table salt (NaCl) (No. 225) (in tension along [100], other stresses relaxed) was studied in DFT-PBEsol, where its true stress at 1% tensile strain equals 0.48 GPa, its true stress at 2.5% tensile strain equals 1.08 GPa, its true stress at 5% tensile strain equals 1.82 GPa, its true stress at 7.5% tensile strain equals 2.31 GPa and its true stress at 10% tensile strain equals 2.61 GPa. Within DFT-PBEsol, an ordered alloy with Si on 1 of 8 In sites in InP (F-43m) (neutral In7SiP8 cell of symmetry F-43m, in tension along [111], other stresses relaxed) is found to have a true stress at 18.8% tensile strain of 10.9 GPa and a true stress at 20% tensile strain of 9.20 GPa. Within RPBE, an ordered substitutional alloy with Bi occupying 1/8 of the As sites in gallium(III) arsenide (GaAs) (No. 216) (neutral Ga8As7Bi cell of symmetry F-43m, in tension along [111], other stresses relaxed) is found to have a true stress at 13.6% tensile strain of 8.25 GPa, a true stress at 15% tensile strain of 8.19 GPa and a true stress at 17.5% tensile strain of 6.37 GPa. zirconium trialuminide (ZrAl₃) (No. 139) (D023 structure, in tension along [100], other stresses relaxed) was studied in DFT-PBEsol (remark: past the first instability in r2SCAN), where its true stress at 12.5% tensile strain equals 18.0 GPa, its true stress at 15% tensile strain equals 19.6 GPa, its true stress at 17.5% tensile strain equals 20.5 GPa, its true stress at 20% tensile strain equals 20.7 GPa and its true stress at 20.6% tensile strain equals 20.6 GPa. Within DFT-r2SCAN, chromium disilicide (CrSi₂) (No. 180) (C40 structure, in tension along [10-10], other stresses relaxed) is found to have a true stress at 15% tensile strain of 27.1 GPa, a true stress at 16.2% tensile strain of 26.8 GPa and a true stress at 17.5% tensile strain of 26.0 GPa. An ordered substitutional alloy with Ga occupying 1/16 of the W sites in tungsten (W) (No. 229) (neutral W15Ga cell of symmetry Pm-3m, in tension along [100], other stresses relaxed) was studied in DFT-r2SCAN, where its true stress at 15% tensile strain equals 25.8 GPa and its true stress at 17.5% tensile strain equals 24.8 GPa. AlTi₂N (No. 194) (MAX-phase structure, in tension along [2-1-10], other stresses relaxed) was studied in DFT-PBEsol, where its true stress at 1% tensile strain equals 2.87 GPa, its true stress at 2.5% tensile strain equals 6.80 GPa, its true stress at 5% tensile strain equals 12.2 GPa, its true stress at 7.5% tensile strain equals 16.7 GPa, its true stress at 10% tensile strain equals 20.7 GPa and its true stress at 12.5% tensile strain equals 24.2 GPa. Within DFT-r2SCAN, dimolybdenum carbide (Mo₂C) (No. 60) (ζ-Fe2N-type structure, axes a < c < b, in tension along [010], other stresses relaxed) (remark: past the first instability in r2SCAN) is found to have a true stress at 12.5% tensile strain of 32.7 GPa, a true stress at 15% tensile strain of 35.2 GPa, a true stress at 17.5% tensile strain of 35.5 GPa and a true stress at 20% tensile strain of 34.8 GPa. An ordered substitutional alloy with Hf occupying 1/16 of the Ru sites in ruthenium metal (Ru) (No. 194) (neutral Ru15Hf cell of symmetry P-6m2, in tension along [0001], other stresses relaxed) was studied in DFT-r2SCAN (remark: run without spin, though a magnetic state lies lower at the highest stress), where its true stress at 15% tensile strain equals 33.4 GPa. Within DFT-PBEsol, boron arsenide (BAs) (No. 216) (in tension along [210], other stresses relaxed) is found to have a true stress at 1% tensile strain of 2.78 GPa, a true stress at 2.5% tensile strain of 6.81 GPa, a true stress at 5% tensile strain of 13.0 GPa, a true stress at 7.5% tensile strain of 18.5 GPa, a true stress at 10% tensile strain of 23.2 GPa and a true stress at 12.5% tensile strain of 27.1 GPa. titanium disilicide (TiSi₂) (No. 63) (C49 structure, axes a < c < b, in tension along [001], other stresses relaxed) was studied in RPBE, where its true stress at 1% tensile strain equals 2.45 GPa, its true stress at 2.5% tensile strain equals 6.00 GPa, its true stress at 5% tensile strain equals 11.4 GPa, its true stress at 7.5% tensile strain equals 15.6 GPa, its true stress at 10% tensile strain equals 18.4 GPa and its true stress at 12.5% tensile strain equals 20.6 GPa. An ordered alloy with Se on 1 of 16 Ge sites in Ge (Fd-3m) (neutral Ge15Se cell of symmetry F-43m, in tension along [111], other stresses relaxed) was studied in DFT-r2SCAN, where its true stress at 1% tensile strain equals 0.84 GPa, its true stress at 2.5% tensile strain equals 2.02 GPa, its true stress at 5% tensile strain equals 4.18 GPa, its true stress at 7.5% tensile strain equals 6.05 GPa, its true stress at 10% tensile strain equals 7.58 GPa and its true stress at 12.5% tensile strain equals 8.90 GPa. Pd2Al3 (P-3m1) (D513 structure, in tension along [10-10], other stresses relaxed) was studied in RPBE, where its true stress at 15% tensile strain equals 12.2 GPa, its true stress at 17.5% tensile strain equals 12.4 GPa, its true stress at 20% tensile strain equals 12.4 GPa, its true stress at 22.5% tensile strain equals 12.3 GPa and its true stress at 25% tensile strain equals 11.9 GPa. An ordered alloy with Ir on 1 of 8 Ti sites in TiN (Fm-3m) (neutral Ti7IrN8 cell of symmetry Fm-3m, in tension along [100], other stresses relaxed) was studied in RPBE, where its true stress at 25% tensile strain equals 19.6 GPa and its true stress at 27.5% tensile strain equals 19.0 GPa. ruthenium monosilicide (RuSi) (No. 221) (in tension along [210], other stresses relaxed) was studied in RPBE, where its true stress at 1% tensile strain equals 2.52 GPa, its true stress at 2.5% tensile strain equals 6.28 GPa and its true stress at 5% tensile strain equals 12.2 GPa. zirconium monocarbide (ZrC) (No. 225) (in tension along [110], other stresses relaxed) was studied in RPBE, where its true stress at 1% tensile strain equals 3.63 GPa, its true stress at 2.5% tensile strain equals 8.84 GPa, its true stress at 5% tensile strain equals 16.8 GPa, its true stress at 7.5% tensile strain equals 23.7 GPa, its true stress at 10% tensile strain equals 29.6 GPa and its true stress at 12.5% tensile strain equals 34.6 GPa.